DFT results

Calculations on a hydrogen interstitial defect complexed with a zinc-site vacancy in wurtzite zinc monoxide (charge 0, spin 1/2, about C1 symmetry, nucleus: O with 4 Zn at 1.96 to 1.99 Å, 3.03 Å from the atom with the most spin) with r2SCAN on HSE06 geometries yield a quadrupole coupling eQVzz/h of ¹⁷O of -0.66 MHz and a net spin on the atom (in its Voronoi cell) of 0.036 electrons.
With r2SCAN on HSE06 geometries, we obtain for interstitial H next to interstitial H in HfSiO4 in I41/amd (charge -1, spin 1/2, about C2 symmetry, nucleus: O with 1 Si at 1.70 Å and 2 Hf at 2.10 to 2.22 Å, 2.57 Å from the atom with the most spin, mean of 2 alike) (remark: this charge is never the stable one) a quadrupole coupling eQVzz/h of ¹⁷O of -2.89 MHz and a net spin on the atom (in its Voronoi cell) of 0.020 electrons.
With r2SCAN on HSE06 geometries, we obtain for an iron-for-hafnium substitution in monoclinic hafnium(IV) oxide (charge -1, spin 5/2, about C1 symmetry, nucleus: O with 1 Fe at 1.97 Å and 2 Hf at 2.05 to 2.11 Å, 1.97 Å from the atom with the most spin) a quadrupole coupling eQVzz/h of ¹⁷O of -2.01 MHz and a net spin on the atom (in its Voronoi cell) of 0.158 electrons.
Calculations on a copper-for-gallium substitution in β-gallium sesquioxide in C2/m, #12 (charge 0, spin 1, on the Ga site with 6 O at a mean 2.00 Å, about Cs symmetry, nucleus: O with 3 Ga at 1.87 to 2.08 Å and 1 Cu at 1.98 Å, 1.98 Å from the atom with the most spin) with PBEsol on HSE06 geometries (remark: the sign means little, as η is near 1) yield a quadrupole coupling eQVzz/h of ¹⁷O of 2.16 MHz.